Simulation summary

According to rev-vdW-DF2, the Ir(cyclo[CCHCHCHCH])(CH₂CHCHCH₂) surface species on (111)-oriented iridium has a shortest bond from adsorbate Ir to surface Ir of 2.43 Å, a shortest bond from adsorbate C to surface Ir of 2.13 Å, a longest Ir-C bond length within the adsorbate of 2.04 Å and a longest C-C bond length within the adsorbate of 1.52 Å.